Computed values

LDA (SIESTA, on a learned potential's structure, single-ζ) gives a Σ3(112) grain boundary in Mo with S for its roomy atom and S for its tight atom, in a 3-fold cell a specific resistance of 0.9825 fΩ m².
r2SCAN (our DFT code, on a learned potential's structure) gives a (10-12) grain boundary in Ru with O in hole 1 and O in hole 3 a specific resistance of 0.9431 fΩ m².
LDA (CP2K, on a learned potential's structure, transmission mesh ang: 180) predicts that the Σ5(310) tilt GB of Cu has a specific resistance of 0.1488 fΩ m².
LDA (CP2K, on a learned potential's structure) gives a (11-22) grain boundary in Ru a specific resistance of 0.3984 fΩ m².
LDA (SIESTA, unrelaxed, basis: double-ζ polarised, transmission mesh ang: 130) predicts that Mo Σ3(110) twist GB with a V_Mo vacancy (tight site) has a specific resistance of 1.085 fΩ m².
r2SCAN (our DFT code, on a learned potential's structure) predicts that the Ru(10-11) GB with C_i at site 3 and C_Ru at the large-volume site has a specific resistance of 1.010 fΩ m².
r2SCAN (our DFT code, on a learned potential's structure) predicts that the O-doped Mo Σ3(111) grain boundary (interstitial site 1) has a specific resistance of 0.9059 fΩ m².
LDA (SIESTA, on a learned potential's structure, single-ζ) predicts that the Ru grain boundary on (20-23) with its tightly packed Ru atom replaced by S has a specific resistance of 0.6922 fΩ m².
LDA (SIESTA, unrelaxed, minimal basis) gives a Σ11(332) molybdenum boundary with O on the compressed lattice site and C at both the expanded lattice site and interstitial position 3 a specific resistance of 0.8663 fΩ m².
LDA (SIESTA, on a learned potential's structure, single-ζ) gives a Σ5(310) boundary in copper modeled in a 2-fold cell with an interstitial sulfur impurity at site 1 a specific resistance of 0.4412 fΩ m².
LDA (SIESTA, unrelaxed, minimal basis) gives the Mo Σ9(114) GB with two C interstitials (sites 1 and 3) and one Mo vacancy at the large-volume site (2× supercell) a specific resistance of 0.6764 fΩ m².
r2SCAN (CP2K, on a learned potential's structure) predicts that a Σ7(123) grain boundary in Rh with H at interstitial site 1, S at interstitial site 3, substitutional H at the loose site and substitutional P at the tight site has a specific resistance of 0.8314 fΩ m².
r2SCAN (our DFT code, on a learned potential's structure) gives the Ir Σ3(111) grain boundary with F substituted at the loose site (2× supercell) a specific resistance of 0.6087 fΩ m².
r2SCAN (our DFT code, on a learned potential's structure) predicts that a Σ13(134) GB in Rh has a specific resistance of 0.4278 fΩ m².
r2SCAN (CP2K, on a learned potential's structure) gives a Σ27(115) rhodium grain boundary with sulfur segregated to interstitial position 1 and fluorine to both interstitial position 2 and the spacious substitutional position a specific resistance of 0.771 fΩ m².
LDA (SIESTA, unrelaxed, minimal basis) predicts that the W Σ5(310) GB with B inserted into cavity 1 has a specific resistance of 0.6577 fΩ m².